Within SevenNet-l3i5 (machine-learned potential), CoPt2Pd2 (I4mm, #107) is found to have an arithmetic mean of the Voigt and Reuss shear moduli of 59.99 GPa, a Young's modulus E in the Hill approximation of 162.8 GPa, a C11 of 329.3 GPa, a C12 of 91.19 GPa, a C13 of 161.9 GPa and a C33 of 225.7 GPa.

Within SevenNet-0 (machine-learned potential), Nb2AuC (R-3m) is found to have a heat of formation of -0.49 eV/atom.

CsNa2RhCl6 (R-3, #148) was studied in DFT (PBEsol) (remark: doubtful), where its harmonic average of the effective mass of holes over crystal directions equals 3.782 mₑ.

Within DFT (r2SCAN), CsVN2 (Fd-3m, #227) (remark: without LO-TO splitting) is found to have a top zone-centre optical mode of 1036 1/cm.

VRh2Pt (P4/mmm, #123) was studied in OFR2 (remark: doubtful: the average over energy may be far from the value at the Fermi level itself, and can even change the other way), where its electronic density of states near the Fermi level (within about 0.2 eV) equals 0.940 states/eV per atom.

chalcopyrite AgGaSe2 (I-42d) was studied in PET-MAD-S 1.6 (machine-learned potential), where its lowest zone-center optical phonon frequency (negative if imaginary) equals 30.14 1/cm.

WPtAg (P4/nmm) was studied in PET-OMat-S (machine-learned potential), where its C44 equals 54.02 GPa, its ν_VRH equals 0.336, its polycrystalline longitudinal sound velocity equals 3.945 km s⁻¹, its transverse sound velocity vt of the polycrystalline aggregate equals 1.961 km s⁻¹ and its ΘD (elastic) equals 258.2 K.

Mo4AlGeC2 (P-6m2, #187) was studied in DFT (PBEsol) (remark: without LO-TO splitting), where its top zone-centre optical mode equals 620 1/cm.

Ti4NiAg (P4/mmm) was studied in DFT (PBEsol) (remark: without LO-TO splitting), where its top zone-centre optical mode equals 317 1/cm.

Within DFT (LDA), Mg2CdZnSe4 (P-4m2, #115) is found to have a calculated energy gap of 1.43 eV.

LiPbBr3 (P21/m) was studied in hybrid DFT (HSE06), where its V/N equals 34.0 Å³/atom.

Within RPA@r²SCAN, Na2ScO6Cl (R-3) is found to have a heat of formation of -1.11 eV/atom.